DFT results

Q: What does PET-OMat-S (machine-learned potential) give for Fe4Pt3 (space group R3)?
A: The heat of formation is -0.1 eV per atom.

Q: What does r²SCAN give for LiS3Ta (space group Pnma)?
A: The average volume per atom is 19 Å3/atom.

Task: estimate the HSE06 result for Pr2Fe2O3Se2 (space group I4/mmm) (remark: doubtful).
Answer: theoretical Eg 1.1 eV

Task: estimate the LDA result for AlAs2Ga (space group P3m1).
Answer: heat of formation -0.4 eV per atom

Task: estimate the PBEsol result for Hf5FeZn4 (space group P4/mmm).
Answer: heat of formation -0.2 eV per atom

Task: estimate the TPSSh result for MgS4Ta2 (space group Imm2).
Answer: theoretical direct band gap 0.969 eV

Task: estimate the r²SCAN result for AsP2SbSn2Zn2 (space group P1).
Answer: heat of formation -0.2 eV per atom

Task: estimate the LDA result for CdMgO2 (space group P4/nmm).
Answer: directionally averaged hole effective mass (harmonic mean) 0.696 m_0

Q: What does PBEsol give for GaNi2S3 (space group Cm) (Cm ordering)?
A: The D(E) averaged from about 0.4 eV below to about 0.4 eV above EF is 0.493 states/eV per atom and the total energy with respect to the Cc-ordered phase is -32.60 meV per atom.

Q: What does r²SCAN give for Ca2CuP2Pd (space group P-6m2) (+2% biaxial strain parallel to (0001))?
A: The D(E) averaged from about 0.2 eV below to about 0.2 eV above EF is 0.275 states/eV per atom, the strain energy per atom is 10.90 meV per atom and the average of the two in-plane principal stresses (tension taken as positive) is 4.475 GPa.

Q: What does PBEsol give for GaNiO6Si2 (space group R3) (ordering with R3 symmetry, 50% of pairs unlike) (remark: doubtful)?
A: The relative energy vs. the R3 ordering with 100% heteroatomic pairs is -65.63 meV per atom.

Task: estimate the HISS result for Ba3Ga2Ge2 (space group Immm).
Answer: average volume per atom 31 Å3/atom

Q: What does LDA give for HfSi8Ta2Ti (space group P2)?
A: The D(E) averaged from about 0.4 eV below to about 0.4 eV above EF is 0.277 states/eV per atom.

Q: What does PBEsol give for Si3V2Zr2 (space group C2/m)?
A: The D(E) averaged from about 0.2 eV below to about 0.2 eV above EF is 0.594 states/eV per atom.

Q: What does r²SCAN give for Hg3SeTe2 (space group Cm) (Imm2 order)?
A: The theoretical Eg is 0.0 eV.

Q: What does MN15 give for Y2ScGaN4 (space group Pmm2)?
A: The theoretical Eg is 3.0 eV.